Calculated properties

According to DFT-PBEsol, ordered RaI₀.₅Br₃.₅ (space group P1, no. 1) (remark: doubtful: the cell and its end members may not have kept one structure) has an excess enthalpy over a mechanical mixture of P-1 RaI₄ and P-1 RaBr₄ of -26.57 meV per atom. According to SCAN+rVV10, RaI₃Br (space group P1, no. 1) (remark: doubtful: it includes the strain energy of another functional's geometry) has an excess enthalpy over a mechanical mixture of P-1 RaI₄ and P-1 RaBr₄ of -19.63 meV per atom.